crystal; case; theory; remark; result
amorphous HfO2 with 6.7 OH per nm²; reaction OH* + Hhfac → hfac* + H2O (Hhfac = hexafluoroacetylacetone (enol)), 1.19 nm² cell, gas at 10 Pa; transition-state theory on HSE06-D3(BJ)//r²SCAN+rVV10; "r2SCAN+rVV10 missed its lab check on sticking probabilities; one patch of a glass that a learned potential made"; lg of the reactive collision probability at the surface at 250 °C -0.1
bare C54-TiSi2(001) slab; "reaction MoO2Cl2 → MoO2Cl* + Cl* at a full inhibitor layer of bis(dimethylamino)dimethylsilane (bound by SiMe2(NMe2)2 → SiC4H12N* + C2H6N*; 1.3 per nm²), 1.57 nm² cell, gas at 10 Pa"; transition-state theory on r²SCAN+rVV10; "not checked against measurements; an upper limit; the slab has a lower form; with estimated vibrations"; lg of the reactive collision probability at the surface at 400 °C 0.0
rutile SnO2(110) bearing 4.7 on-top (terminal) OH and 4.7 bridging OH per square nanometre; reaction O-H* + Ru(EtCp)2 → O-Ru(EtCp)* + EtCpH (Ru(EtCp)2 = bis(ethylcyclopentadienyl)ruthenium), 1.29 nm² cell, gas at 10 Pa; transition-state theory on r²SCAN+rVV10; "this method missed its lab check on sticking probabilities; sensitive to the slab's thickness"; lg of the reactive collision probability at the surface at 250 °C -16.3
TiN(111), with a full layer of O in the places of the next N, and H on one O in three; reaction O-H* + Hf(OtBu)4 → O-Hf(OtBu)3* + tBuOH (Hf(OtBu)4 = tetrakis(tert-butoxo)hafnium), 1.62 nm² cell, gas at 10 Pa; transition-state theory on optB88-vdW//r²SCAN+rVV10; "r2SCAN+rVV10 missed its lab check on sticking probabilities; a lower, reacted state exists; no saddle was found"; lg of the reactive collision probability at the surface at 250 °C 0.0
amorphous TiO2 with 4.1 OH per nm²; reaction O-H* + Ru(EtCp)(dmpd) → O-Ru(EtCp)* + Hdmpd (Ru(EtCp)(dmpd) = (2,4-dimethylpentadienyl)(ethylcyclopentadienyl)ruthenium), 1.46 nm² cell, gas at 10 Pa; transition-state theory on r²SCAN+rVV10; "this method missed its lab check on sticking probabilities; a lower path may exist; one patch of a glass that a learned potential made"; lg of the reactive collision probability at the surface at 250 °C -1.7
distorted cubic TaN(100), bare; "reaction MoO2(acac)2 → C10H13MoO6* + H* (by C-H scission, on the surface's metal atoms; MoO2(acac)2 = bis(acetylacetonato)dioxomolybdenum), 1.54 nm² cell, gas at 10 Pa"; transition-state theory on optB88-vdW//r²SCAN+rVV10; "r2SCAN+rVV10 missed its lab check on sticking probabilities; a structure isn't fully relaxed; crowded by its periodic images; its electronic state is in doubt; other bonds change too; the ideal slab's distortion is peculiar to this cell"; lg of the reactive collision probability at the surface at 250 °C 0.0
bare Cu(111); "reaction [C6H5FN]* + HfCl4 → Cl* + [C6H5FN]HfCl3 at a full inhibitor layer of FC6H4NH2 (bound by FC6H4NH2 → C6H5NF* + ½ H2; 5.4 per nm²), 1.48 nm² cell, gas at 10 Pa"; transition-state theory on r²SCAN+rVV10; "not checked against measurements; a surface atom is drawn up, over an unknown barrier; no saddle was found; the products lie above the transition state; with estimated vibrations"; lg of the reactive collision probability at the surface at 250 °C -20.2
amorphous SiO2 with 4.1×10¹⁴ OH/cm²; reaction O-H* + NiCp2 → O-Ni(C5H5)* + CpH (NiCp2 = bis(cyclopentadienyl)nickel), 1.45 nm² cell, gas at 10 Pa; transition-state theory on rev-vdW-DF2//r²SCAN+rVV10; "this method missed its lab check on sticking probabilities; one patch of a glass that a learned potential made; the reference surface relaxed to a lower form; the slab has a lower form"; lg of the reactive collision probability at the surface at 250 °C -6.4
bare (0001) face of ruthenium; "reaction Ru(tmm)(CO)3 → C7H5O3Ru* + H* (by C-H scission; Ru(tmm)(CO)3 = tricarbonyl(trimethylenemethane)ruthenium) at a full inhibitor layer of dichlorodimethylsilane (bound by SiMe2Cl2 → SiC2H5Cl2* + ½ H2; 2.5 per nm²), 1.57 nm² cell, gas at 10 Pa"; transition-state theory on r²SCAN+rVV10; "not checked against measurements; a higher saddle may lie on the way; an unconfirmed saddle; may include the layer's own decomposition; other bonds change too; the true top may be higher; with estimated vibrations"; lg of the reactive collision probability at the surface at 250 °C 0.0
bare amorphous Al2O3 surface; reaction Hf(OtBu)4 → Hf(OtBu)3* + OtBu* (Hf(OtBu)4 = tetrakis(tert-butoxo)hafnium), 1.11 nm² cell, gas at 10 Pa; transition-state theory on optB88-vdW//r²SCAN+rVV10; "r2SCAN+rVV10 missed its lab check on sticking probabilities; an upper limit; no saddle was found; one patch of a glass that a learned potential made"; lg of the reactive collision probability at the surface at 250 °C 0.0
H-passivated Si(110) with a single H bonded to every outermost Si atom; reaction Si-H* + Hf(NEtMe)4 → Si-Hf(NEtMe)3* + HNEtMe (Hf(NEtMe)4 = tetrakis(ethylmethylamido)hafnium), 1.25 nm² cell, gas at 10 Pa; transition-state theory on rev-vdW-DF2//r²SCAN+rVV10; "this method missed its lab check on sticking probabilities; a higher saddle may lie on the way"; lg of the reactive collision probability at the surface at 250 °C -7.4
bare (0001) face of cobalt; "reaction [C4H9O3P]H* + MoCl5 → [C4H9O3P]MoCl4* + HCl at a full inhibitor layer of butylphosphonic acid (bound by BuPO3H2 → PC4H10O3* + ½ H2; 5.4 per nm²), less one molecule per cell,, 1.47 nm² cell, gas at 10 Pa"; transition-state theory on optB88-vdW//r²SCAN+rVV10; "not checked against measurements; an upper limit; each molecule is taken to wait as the bound ion; from a constrained structure, not a true saddle; the top may be a constrained point on the way into the layer; with estimated vibrations"; lg of the reactive collision probability at the surface at 400 °C -6.8
amorphous MoO3 with an OH density of 4.1 nm⁻², as a model of native Mo oxide; reaction O-H* + Ru(EtCp)(dmpd) → O-Ru(EtCp)* + Hdmpd (Ru(EtCp)(dmpd) = (2,4-dimethylpentadienyl)(ethylcyclopentadienyl)ruthenium), 1.46 nm² cell, gas at 10 Pa; transition-state theory on HSE06-D3(BJ)//r²SCAN+rVV10; "r2SCAN+rVV10 missed its lab check on sticking probabilities; an upper limit; from a constrained structure, not a true saddle; one patch of a glass that a learned potential made; with estimated vibrations"; lg of the reactive collision probability at the surface at 250 °C -6.0
a-Si3N4 surface bearing 4.3 NH2 groups and 4.3 NH groups per nm²; reaction N-H* + SiCl4 → N-SiCl3* + HCl, 1.16 nm² cell, gas at 10 Pa; transition-state theory on optB88-vdW//r²SCAN+rVV10; "r2SCAN+rVV10 missed its lab check on sticking probabilities; a lower path may exist; an adduct forms first, over the path's highest saddle; its edge-sharing tetrahedra may be unusually reactive; one patch of a glass that a learned potential made; the slab has a lower form"; lg of the reactive collision probability at the surface at 250 °C -1.7
bare (110) face of tungsten; "reaction WOCl4 → WOCl3* + Cl* at a full inhibitor layer of (dimethylamino)trimethylsilane (bound by SiMe3(NMe2) → SiC5H14N* + ½ H2; 2.0 per nm²), 1.48 nm² cell, gas at 10 Pa"; transition-state theory on r²SCAN+rVV10; "not checked against measurements; from a constrained structure, not a true saddle; may include the layer's own decomposition; with estimated vibrations"; lg of the reactive collision probability at the surface at 400 °C 0.0
bare Mo(110); "reaction AlCl3 → AlCl2* + Cl* at a full inhibitor layer of (dimethylamino)trimethylsilane (bound by SiMe3(NMe2) → SiC5H14N* + ½ H2; 2.0 per nm²), 1.54 nm² cell, gas at 10 Pa"; transition-state theory on optB88-vdW//r²SCAN+rVV10; "not checked against measurements; a higher saddle may lie on the way; the inhibitors move aside, over an unknown barrier; with estimated vibrations"; lg of the reactive collision probability at the surface at 250 °C 0.0
hydroxylated monoclinic ZrO2(-111), with 4.5 bridging OH per nm², carrying the product of O-H* + Mo(NMe2)4 → O-Mo(NMe2)3* + HNMe2; reaction Mo(NMe2)3* + H2 → MoH(NMe2)2* + HNMe2 (with further changes of bonds), 1.33 nm² cell, gas at 10 Pa; transition-state theory on r²SCAN+rVV10; "not checked against measurements; a barrierless path may exist; the precursor's own reaction is doubtful"; lg of the reactive collision probability at the surface at 250 °C -10.5
bare (110) face of NiAl; "reaction Ru(EtCp)2 → C14H17Ru* + H* (by C-H scission; Ru(EtCp)2 = bis(ethylcyclopentadienyl)ruthenium) at a full inhibitor layer of butanethiol (bound by BuSH → C4H9S* + ½ H2; 6.5 per nm²), 0.92 nm² cell, gas at 10 Pa"; transition-state theory on optB88-vdW//r²SCAN+rVV10; "not checked against measurements; a surface atom is drawn up, over an unknown barrier; an inhibitor lifts off the surface, over an unknown barrier; from a constrained structure, not a true saddle; includes a rearrangement of the surface; its electronic state is in doubt; with estimated vibrations"; lg of the reactive collision probability at the surface at 250 °C -25.1
non-crystalline RuO2 skin on Ru(0001) carrying 3.8 OH groups per nm² (native oxide of ruthenium, modelled); "reaction [C4H9S]* + Ru(EtCp)2 → EtCp* + [C4H9S]Ru(EtCp) (Ru(EtCp)2 = bis(ethylcyclopentadienyl)ruthenium) at a full inhibitor layer of butanethiol (bound by BuSH + OH* → C4H9S* + H2O; 3.8 per nm²), 1.57 nm² cell, gas at 10 Pa"; transition-state theory on rev-vdW-DF2//r²SCAN+rVV10; "not checked against measurements; its electronic state is in doubt; no saddle was found; one patch of a glass that a learned potential made; the products lie above the transition state; with estimated vibrations"; lg of the reactive collision probability at the surface at 250 °C -31.4